Simulation summary

formula	space group	theory	remark	result
triclinic W3O13P2	P-1, triclinic	r2SCAN+rVV10	the magnetic order is undecided	magnetic moment per atom 0.08 μB/atom
Al2SiB2	Pnma	r²SCAN	-	calculated band gap 0.13 eV
YGe4	Cmmm	r²SCAN	-	energy width of the hyperbolic regime 0.00 eV; metric chroma (C*) 2; perceptual lightness L* 87; CIELAB a* 1; colour coordinate b* 2; minimum plasma energy over polarizations 2.99 eV
beta-MoGe2	-	Boltzmann transport with scattering in proportion to the density of states (r2SCAN's bands fitted to HSE06's, with spin-orbit coupling)	-	S (undoped, T = 600 K, τ⁻¹ ∝ DOS) 20 uV/K; S (n-type, 10²⁰ cm⁻³, 600 K, τ ∝ 1/DOS) 23 uV/K; Seebeck coefficient α at 600 K for 10²⁰ cm⁻³ hole doping with relaxation time τ ∝ 1/DOS 17 uV/K